Simulation summary

a-SiO2 with an OH site density of 4.1 sites/nm², reaction O-H* + ZrCl4 → O-ZrCl3* + HCl, surface cell area 1.45 nm², p = 10 Pa
functional: transition-state theory on HSE06-D3(BJ)//r2SCAN+rVV10
remark: r2SCAN+rVV10 missed its lab check on sticking probabilities; one patch of a glass that a learned potential made; the slab has a lower form
Arrhenius activation energy of the reaction from the adsorbed state at 250 °C: 0.51 eV
log10 k_fwd (k_fwd in s⁻¹, adsorbed reactant) at 250 °C: 7.6
common logarithm of the rate coefficient for the reverse process (per second) at 250 °C: 9.6
lg of the reactive collision probability at the surface at 250 °C: 0.0